Calculated properties

At the OFR2 level, Nb2CoAl8 (space group P4/mmm) shows an E_form of -0.4 eV atom⁻¹.
At the MACE-MPA-0 (machine-learned potential) level, tetragonal AgIn3As2S2 (space group #115) (at 3 GPa) shows a cell volume per atom of 26 Å^3/atom.
According to PBEsol, orthorhombic MgCdSeS (space group #25) (-2.25% biaxial strain in the (001) plane) has a total energy per atom referenced to zero strain of 9.586 meV/atom and an average of the two in-plane principal stresses (tension taken as positive) of -3.362 GPa.
According to r2SCAN, barium monoferrite (BaFe2S4) has a lowest q = 0 optical phonon frequency ν_opt (minus sign if imaginary) of -26.65 1/cm.
At the PET-OMat-S (machine-learned potential) level, trigonal Ga2AlBN4 (space group #156) (remark: without LO-TO splitting) shows a top zone-centre optical mode of 1091 1/cm.
According to r2SCAN, CoCuSn8 (space group C222) has an E_form of 0.1 eV atom⁻¹.
At the r2SCAN level, rhombohedral Mg4STe3 (space group #160) shows a mass per unit volume of 3.453 g/cm³, a mean nearest-neighbour distance of 2.661 angstrom, a unit-cell parameter a of 4.423 angstrom, a c-axis lattice parameter of 43.61 angstrom and a mean bond length between the Mg site and its 4 nearest neighbours of 2.719 angstrom.
According to PBEsol, tetragonal Cu5Ni intermetallic (space group #123) has a density of states within about 0.2 eV of the Fermi energy of 0.478 states/eV per atom.
At the MGGAC level, orthorhombic osmium monoboride (space group #71) shows a density of states within about 0.2 eV of the Fermi energy of 0.212 states/eV per atom and a Fermi velocity averaged over the Fermi surface of 8.226 10⁵ m/s.
According to HSE06, triclinic gold cadmium gallium telluride (AuCdGaTe3) (space group #1) has a cell volume per atom of 32 Å^3/atom.
At the PBEsol+DMFT level, Hf2MoIn (space group Cmmm) shows a computed electronic band gap of 0.0 eV.
At the MACE-MPA-0 (machine-learned potential) level, orthorhombic Zn2InNO2 (space group #36) shows a bulk modulus B of 104 GPa.